Calculated properties

Task: estimate the PET-OMAD-S+D3(BJ) (machine-learned potential) result for ordered In0.8Ga0.2As0.6Sb0.4 (Cm) (+1.6% biaxial strain in the (010) plane).
Answer: E_strained − E_unstrained 4.295 meV per atom and average in-plane stress (σxx + σyy)/2 (tensile > 0) 1.494 GPa